formula; system; theory; remark; ΔE‡ relative to the separated reactants [eV]; activation energy E_a referenced to the adsorbed state [eV]; ΔE, separated reactants → adsorbed products [eV]; overall energy change of reaction from isolated reactants to isolated products [eV]
amorphous SiO2 with 4.1 OH per nm²; "reaction O-H* + MoF6 → O-MoF5* + HF at a full inhibitor layer of ethanol (bound by EtOH + OH* → C2H5O* + H2O; 3.4 per nm²), less one molecule per cell,, 1.45 nm² cell"; HSE06-D3(BJ)//r2SCAN+rVV10; "not checked against measurements; one patch of a glass that a learned potential made; the slab has a lower form"; 0.35; 0.72; 0.22; -0.15